DFT results

| crystal | space group | method | shear modulus [GPa] | Young's modulus [GPa] |
|---|---|---|---|---|
| Cs₇Ag₃ intermetallic | No. 164 | DFT (PBEsol) | 2 | 6 |
| aluminum tin fluoride AlSnF₅ | No. 12 | r2SCAN meta-GGA | 14 | 35 |
| Mg₂Hf(CN₂)N₂ | No. 164 | r2SCAN meta-GGA | 51 | 137 |
| indium gallium oxide In₂Ga₃O₇ | No. 12 | r2SCAN meta-GGA | 66 | 175 |